We ran r2SCAN+rVV10 on zb-AlN with 18.8% of the cations replaced by Zn and 6.25% of the N sites left vacant for charge compensation (relaxed lattice parameters and positions (zero stress), one Al39Zn9N45 SQS, no configurational averaging) and found that its volume per cation is 21.72 Å^3.

We ran LC-ωPBE-D3(BJ)/SMD//B3LYP-D4 on aqueous-phase NH3 attack cleaving the B–O linkage of a B(OH)2-OSi(OH)3 cluster representing borosilicate glass (explicit solvation by 3 further H2O, 1 mol dm⁻³ etchant, by an associative mechanism) (remark: this method missed its lab check) and found that its G_rel of the reactant complex (RC) at 25 °C, with the infinitely separated reactants set to zero is 22.6 kJ mol⁻¹, its ΔG‡(TS1) vs. separated reactants (B–N formation, 25 °C) is 45.3 kJ mol⁻¹, its Gibbs free energy of the first intermediate (adduct) relative to the separated reactants at 25 °C is 3.7 kJ mol⁻¹, its free energy at 25 °C of the second activated complex (3 hydrogen transfers) relative to the sum of the individual reactant free energies is 78.7 kJ mol⁻¹, its ΔG of the second intermediate vs. separated reactants (adduct, 25 °C) is 79.9 kJ mol⁻¹ and its Gibbs free energy of TS3 (B-O bond cleavage) relative to the separated reactants at 25 °C is 95.5 kJ mol⁻¹.

We ran GGA-PBEsol on Mo/Cu(111) (single adatom) (remark: the same calculation in r2SCAN+rVV10 missed its lab check on barriers) and found that its adatom migration barrier for hopping in the most favourable direction is 0.021 eV.

When strontium-doped ZrO2 in the polar Pca2_1 phase, Sr on 3.12% of cation sites with compensating V_O on 1.56% of O sites (zero stress, single Zr31SrO63 SQS, single domain, axis 1 ∥ long axis, axis 3 ∥ P (fluorite reference)) is calculated with r2SCAN+rVV10 (remark: not checked against measurements), the piezoelectric stress coefficient e33 is -1.60 C/m2, the piezoelectric stress coefficient e31 is -1.49 C/m2, the piezoelectric stress coefficient e32 is -1.98 C/m2, the piezoelectric stress coefficient e15 is -0.25 C/m2 and the piezoelectric stress coefficient e24 is 0.65 C/m2.

When the reaction Hf(TMEDA)* + 4 F* → Hf vacancy + HfF4(TMEDA)(g) (TMEDA = tetramethylethylenediamine) at a top Hf atom (originally bonded to 5 F and 1 O) on amorphous HfO2 with 6.7 F/nm² (cell area 1.19 nm²) is calculated with r2SCAN+rVV10 (remark: not checked against measurements; a state may be metastable; one patch of a glass that a learned potential made; the surface is metastable, as it has a lower form), the etch product desorption energy is 4.32 eV.

When Mo(CH3C(CH2)(CH3)N) adsorbed on Si-terminated Mo3Si(110) is calculated with rev-vdW-DF2, the q_ads (Bader) is -1.33 e, the work-function difference between the surface with and without the adsorbate, one adsorbate per 1.35 nm² is -0.71 eV and the highest unscaled harmonic adsorbate frequency ω_max is 3009 1/cm.

We ran r2SCAN+rVV10 on the reaction Hf(NMe2)3* → Hf(NMe2)2* + NMe2* (further dissociation; following Hf(NMe2)4 → Hf(NMe2)3* + NMe2*; the grafted Hf is bonded to three O of the surface) on clean TiO2 anatase (101) (surface supercell of 1.16 nm²) (remark: not checked against measurements) and found that its Δ_rE is 1.53 eV.

We ran optB88-vdW//rev-vdW-DF2 on the reaction AlCpI* → AlI* + (Cp)* on Al/Ni-terminated NiAl(110) (remark: this method puts whole depositions too far uphill) and found that its ΔE of reaction with adsorbates at infinite separation is 0.34 eV.

When H2 adsorbed on amorphous Al2O3 substrate (OH density 7.2/nm²) after the Ru(tmm)(CO)3 precursor chemisorbs on O-H* without ligand loss to give O-Ru(CO)3(tmm·H)* (supercell area of 1.11 nm²) is calculated with rev-vdW-DF2//r2SCAN+rVV10 (remark: not checked against measurements; one patch of a glass that a learned potential made; the precursor's own reaction is doubtful; the slab has a lower form), the energy change on adsorption of the intact molecule (negative if bound) is -0.12 eV.

When B-steps, running along a close-packed direction with triangular microfacets, on the (111) surface of iridium (#225) (non-reconstructed (553) vicinal slab, 1 ML step height, 10.2 Å terrace width) is calculated with r2SCAN+rVV10 on rescaled PBEsol geometries (remark: this method missed its lab check), the formation energy per step-edge period is 648 meV and the E_step per unit length is 238.0 meV/Å.

We ran ωB97M-V/C-PCM//B3LYP-D4 with no outer waters on the aqueous equilibrium [Ce(H2O)8]³⁺ + C2H4O7P2⁴⁻ ⇌ [Ce(C2H5O7P2)(OH)(H2O)5]⁻ + 2 H2O (ligand, in any protonation state: 1-hydroxyethane-1,1-diphosphonate) (remark: the same calculation in ωB97M-V/SMD missed its lab check) and found that its log₁₀ K_bind (25 °C) is 55.1.

When Si on Ga's site next to Zn on Ga's site in InGaZnO4 (P2/m) (Ga and Zn ordered in rows, charge 0, C1 symmetry) is calculated with r²SCAN, the average distance between the defect Si atom and 4 neighboring O atoms is 1.656 angstrom and the total spin moment m_spin is 0 Bohr magnetons.

When Sb on N's site in wurtzite GaN (P63mc) (charge +1, spin 1/2, about C1 symmetry, nucleus: Ga with 4 N at 1.92 to 1.95 Å, 4.98 Å from the atom with the most spin) is calculated with DD-PBE0 on HSE06 geometries (remark: the isotropic part lacks core polarization), the gallium-69 contact hyperfine constant is 17.7 MHz and the b(⁶⁹Ga) (axial hf term, A∥ = a + 2b) is 3.61 MHz.

When niobium nickel telluride (NbNiTe5) (#63) (structure optimized with r2SCAN, axes chosen so that c > b > a) is calculated with PBEsol + Boltzmann transport with a constant mean free path (remark: not checked against measurements; without dispersion, so weakly bound layers or chains may lie too far apart), the three-axis-averaged transverse orbital Δρ/ρ(0) at Bℓ = 100 T nm (ℓ the mean free path) is 2.7 %, the three-axis-averaged transverse orbital Δρ/ρ(0) at Bℓ = 1000 T nm (ℓ the mean free path) is 69 %, the longitudinal orbital MR ratio [ρ(B) − ρ(0)]/ρ(0) at Bℓ = 100 T nm, three-axis mean is 0.75 % and the longitudinal orbital MR ratio [ρ(B) − ρ(0)]/ρ(0) at Bℓ = 1000 T nm, three-axis mean is 11 %.

When vapor-phase H2O addition to MoOF4 producing Mo(OH)2F4 is calculated with transition-state theory with Eckart tunneling on ωB97M-V//ωB97X-D3(BJ) (remark: not checked against measurements; may be far slower at low pressure), the log₁₀ reaction probability per collision (100 °C, high-pressure limit) is -19.1, the log₁₀ reaction probability per collision (200 °C, high-pressure limit) is -16.0, the log₁₀ reaction probability per collision (300 °C, high-pressure limit) is -13.9 and the log₁₀ reaction probability per collision (400 °C, high-pressure limit) is -12.4.

We ran r2SCAN+rVV10 on monolayer SnSe in the SnS structure (ε_xx = ε_yy = +2%, geometry optimized from a polar structure) (remark: not checked against measurements) and found that its lattice constant along the armchair (AC) axis is 4.571 angstrom, its zigzag lattice constant is 4.259 angstrom, its distance between the top and bottom atomic planes is 2.88 angstrom, its polar shift of the metal sublattice along the armchair direction is 0.437 angstrom, its in-plane polarization P_2D is 325 pC/m and its effective charge per metal atom averaged over the polar displacement is 4.5 e.

When rutile-structured TiO2 with Ti-site co-substitution of 4 Sc and 4 Sb per 8-f.u. supercell (lowest arrangement found, stress-free, space group Cmmm, the ideal rutile cell's axes a ≤ b) is calculated with GGA-PBEsol (remark: not checked against measurements), the lattice constant a is 4.767 angstrom, the lattice constant b is 4.767 angstrom, the lattice parameter c is 3.140 angstrom, the V per formula unit is 35.63 Å^3 and the max. cell-angle deviation from 90° is 2.4 degrees.

When a Ga atom (neighbours O at 1.89, 1.89 and 1.89 Å; nearest metal Ga at 3.03 Å; 2.33 Å from the defect) with the most spin in its sphere at an O vacancy holding one H (charge 0; as H on metal; the missing O was bonded to 3 Ga; nearest metals Ga at 1.6 Å, Ga at 1.9 Å, Ga at 2.3 Å, Ga at 3.4 Å and Ga at 3.6 Å) in non-crystalline In-Ga oxide of metal composition In:Ga = 1:5 is calculated with r²SCAN (remark: a learned potential made the glass; this form is never the stable one in HSE06), the s-projected atomic spin population (PAW sphere) is 0.161 electrons, the p-orbital spin population in the atom's PAW sphere is 0.127 electrons and the d spin density integrated over the atom's PAW sphere is 0.003 electrons.

When dissolved Pt in TiSi2 (Fddd) (rich limits set by the pure elements or spontaneous vacancies, ignoring other compounds) is calculated with r²SCAN (remark: not checked against measurements), the activation energy for interstitial diffusion at equilibrium under Ti-rich conditions, referenced to the most stable site is 2.77 eV and the activation energy for interstitial diffusion at equilibrium under Si-rich conditions, referenced to the most stable site is 2.93 eV.

When the initial uptake of tetrakis(dimethylamido)hafnium after the inhibitor aniline (100 Pa; a layer with a one-molecule gap in each cell wherever it stays) on bare W(110) surface relative to amorphous Ta2O5 with 4.7 OH nm⁻² (p_precursor = 10 Pa) is calculated with transition-state theory on rev-vdW-DF2//r2SCAN+rVV10 (no better than guessing on published processes) (remark: this method missed its lab check on sticking probabilities; first steps on ideal surfaces, not a film's selectivity; one patch of a glass that a learned potential made; the slab has a lower form; this approach missed its lab check on selectivity; uptake on Ta2O5 is rough; uptake on W(110) may be too high), the log10 of the ratio of the uptake rate on W(110) to that on Ta2O5 at 150 °C is 7.7, the log10 of the ratio of the uptake rate on W(110) to that on Ta2O5 at 250 °C is 8.3 and the log10 of the ratio of the uptake rate on W(110) to that on Ta2O5 at 350 °C is 8.7.

We ran r²SCAN on a Zn atom (bonded to 4 O; 3.91 Å from the defect) at interstitial H (charge +1; as a hydroxyl; nearest metals Zn at 2.4 Å, Zn at 2.6 Å, Zn at 2.6 Å, Zn at 2.6 Å and Zn at 2.7 Å) in amorphous In-Zn oxide (In:Zn = 1:2) (remark: not checked against measurements; a learned potential made the glass; the structure isn't a minimum in HSE06; without the cell's charged background, about 0.2 eV higher per unit of positive charge; with the core hole its sign may differ) and found that its initial-state Zn 1s core-level shift (CLS) from the mean Zn binding energy in the defect-free film is 0.11 eV and its initial-state contribution to the Zn 1s binding energy shift, referenced to the same atom with no defect present is -0.19 eV.

We ran DFT-LDA on polar orthorhombic (Pca21) ZrO2 with La on 6.25% of the cation sites and Nb on 6.25% of the cation sites ((001) growth plane, -2% biaxial strain, disorder represented by a single quasi-random Zr28La2Nb2O64 supercell) (remark: not checked against measurements) and found that its a is 5.126 angstrom, its b is 4.951 angstrom and its lattice constant c is 5.145 angstrom.

We ran RPBE//r2SCAN+rVV10 on the reaction 1/2 H2(g) → H(surface) on initially bare Al(110), after adsorbing 8.9 H per nm² (0.90 nm² cell) (remark: r2SCAN+rVV10 missed its lab check; a rebuilt layer, which a real surface needn't reach) and found that its average reaction energy from zero to this coverage is 0.11 eV and its interval-averaged reaction energy (coverage from 6.7/nm² to the current coverage) is 0.15 eV.

When N on O's site next to interstitial F in bixbyite In2O3 (Ia-3) (charge -1, spin 1/2, about C1 symmetry, nucleus: N with 3 In at 2.13 to 2.19 Å, part of the defect and with the most spin) is calculated with HSE (remark: a lower, rearranged state exists), the principal component of A(¹⁴N) with the smallest absolute value is -13.4 MHz, the ¹⁴N principal hyperfine coupling constant (middle by magnitude) is -13.7 MHz, the largest-magnitude principal value of the ¹⁴N hyperfine tensor is 97.2 MHz and the part of the ¹⁴N hyperfine constant a_iso due to core-electron spin polarization is -38.4 MHz.